{"formula": "In2Al2AsSb3", "sg": "Pmm2", "case": "+1.6% biaxial strain in the (100) plane", "xc": "DFT-PBE", "energy relative to the unstrained cell [meV/atom]": 4.360, "mean in-plane stress, positive in tension [GPa]": 1.249}
{"formula": "ZrTi2Nb2N5", "sg": "R3m, no. 160", "case": "+1.5% shear strain between [0001] and [1-100]", "xc": "PET-OMat-S (machine-learned potential)", "energy relative to the unstrained cell [meV/atom]": 1.243, "shear stress [GPa]": 2.505}